Computed values

## La2YSi6N11 [P4bm]
DFT (r2SCAN) results
density: 4.65 g/cc
formation energy ΔEcp relative to the most competing phases: -4 meV per atom
cohesive energy: 6.17 eV/atom

## Re6CN [P-6m2]
DFT (r2SCAN) results
density: 19.25 g/cc
formation energy ΔEcp relative to the most competing phases: 154 meV per atom
cohesive energy: 7.14 eV/atom
density of states at the Fermi energy: 0.47 per eV per atom

## tetragonal SrTiO3 [I4/mcm]
DFT (r2SCAN) results
density: 5.11 g/cc
formation energy ΔEcp relative to the most competing phases: -47 meV per atom
cohesive energy: 6.45 eV/atom
measured: SrTiO3 (phase not stated): density = 5110 kg/m³ (single crystal, cubic m3m)

## La5Rh3 [I-4]
DFT (r2SCAN) results
density: 7.31 g/cc
formation energy ΔEcp relative to the most competing phases: -12 meV per atom
cohesive energy: 5.18 eV/atom
density of states at the Fermi energy: 0.65 per eV per atom

## Tl3TaSe2 [R3m]
r2SCAN+rVV10 results
density: 10.23 g/cc
formation energy ΔEcp relative to the most competing phases: 39 meV per atom
cohesive energy: 3.95 eV/atom
density of states at the Fermi energy: 0.35 per eV per atom

## Sc6OsTe2 [P-62m]
r2SCAN+rVV10 results
density: 6.01 g/cc
formation energy ΔEcp relative to the most competing phases: -10 meV per atom
cohesive energy: 5.11 eV/atom
density of states at the Fermi energy: 0.83 per eV per atom

## PbW2O6 [Fm-3m]
DFT (r2SCAN) results
density: 9.40 g/cc
formation energy ΔEcp relative to the most competing phases: 51 meV per atom
cohesive energy: 6.02 eV/atom
density of states at the Fermi energy: 0.25 per eV per atom

## TiMoB4 [Immm]
DFT (r2SCAN) results
density: 6.04 g/cc
formation energy ΔEcp relative to the most competing phases: 42 meV per atom
cohesive energy: 6.59 eV/atom
density of states at the Fermi energy: 0.30 per eV per atom

## Y9Sn4Se10 [C2/m]
DFT (r2SCAN) results
density: 5.70 g/cc
formation energy ΔEcp relative to the most competing phases: 13 meV per atom
cohesive energy: 5.05 eV/atom
density of states at the Fermi energy: 0.22 per eV per atom

## Na8SrCa(CN2)6 [Pm-3m]
DFT (r2SCAN) results
density: 2.35 g/cc
cohesive energy: 4.83 eV/atom

## ZnVO3 [Cc]
DFT (r2SCAN) results
density: 5.49 g/cc
formation energy ΔEcp relative to the most competing phases: 62 meV per atom
cohesive energy: 5.11 eV/atom

## InGeTaO6 [P42nm]
DFT (r2SCAN) results
density: 7.64 g/cc
formation energy ΔEcp relative to the most competing phases: 61 meV per atom
cohesive energy: 5.78 eV/atom

## Po3Se4 [P2/c]
r2SCAN+rVV10 results
density: 7.34 g/cc
formation energy ΔEcp relative to the most competing phases: 76 meV per atom
cohesive energy: 2.58 eV/atom
density of states at the Fermi energy: 0.37 per eV per atom

## MoSCl [F-43m]
r2SCAN+rVV10 results
density: 4.76 g/cc
formation energy ΔEcp relative to the most competing phases: -40 meV per atom
cohesive energy: 4.60 eV/atom

## Ba6Mg23Si [Fm-3m]
DFT (r2SCAN) results
density: 2.61 g/cc
formation energy ΔEcp relative to the most competing phases: 51 meV per atom
cohesive energy: 1.94 eV/atom
density of states at the Fermi energy: 0.53 per eV per atom

## VSbO5 [C2/c]
r2SCAN+rVV10 results
density: 4.50 g/cc
cohesive energy: 5.16 eV/atom